Simulation summary

## Ba4NiBiO8 [Cmmm]
SevenNet-0 (machine-learned potential) results
mean atomic volume: 17.2 A^3/atom

## Y2Ni3ZnGe4 [P-4m2]
r2SCAN meta-GGA results
unit-cell parameter a: 4.059 angstrom
length of lattice vector c: 9.850 angstrom
density: 7.265 g/cm^3
average distance from each atom to its closest neighbor: 2.508 angstrom
min. Ge–1NN distance: 2.319 angstrom
distance from Ge to its farthest first-shell neighbor: 2.475 angstrom

## Lu2VNiO6 [R-3], on the lattice of La2VNiO6
HSE06 hybrid DFT results
maximum local spin moment: 1.724 μB

## CoPtNi3Al5 [P4mm], P4mm order with 18% unlike pairs
r2SCAN meta-GGA results
unit-cell parameter a: 2.856 angstrom
length of lattice vector c: 14.90 angstrom
density: 7.716 g/cm^3
average distance from each atom to its closest neighbor: 2.490 angstrom

## Ge3Cl8 [F-43c], at 2 GPa
r2SCAN+D3(BJ) results
calculated lowest direct bandgap: 4.133 eV

## KSbI4 [C2/m], -0.75% biaxial strain in the (100) plane
HSE06+D3 results
unit-cell parameter a: 14.14 angstrom
unit-cell edge length b: 4.429 angstrom
length of lattice vector c: 8.640 angstrom
density: 4.213 g/cm^3
average distance from each atom to its closest neighbor: 3.094 angstrom
min. I–1NN distance: 2.994 angstrom

## Fe2AlGe [Pmmm], P4/mmm order with 33% unlike pairs
DFT (PBEsol) results
electronic DOS in a window of about ±0.4 eV centered on the Fermi energy: 0.920 states/eV per atom
degree of spin polarisation around E_F: -3.61 %
maximum local spin moment: 0.034 μB
E_rel (reference: P4/mmm ordering, 67% unlike pairs): 5.179 meV per atom

## V3PO7 [R3m], spins parallel
DFT (PBEsol) results
magnetic moment: 0.55 μ_B/atom

## Y3PdAg2 [P4/mmm]
MS-PBEl results
electronic DOS in a window of about ±0.2 eV centered on the Fermi energy: 0.677 states/eV per atom

## PbIr2S6 [P-31m]
HSE06 hybrid DFT results
electronic DOS in a window of about ±0.2 eV centered on the Fermi energy: 0.734 states/eV per atom

## PuIn2 [Cmmm], +2.25% biaxial strain in the (100) plane
r2SCAN meta-GGA results
remark: not the ground state; doubtful: it relaxed to a cell whose proportions differ from the given one's by over 8%
mean atomic volume: 26.6 A^3/atom

## CuCd2GaS4 [Pmn21], on the lattice of CuCd2GaSe4
M11 results
calculated energy gap: 6.48 eV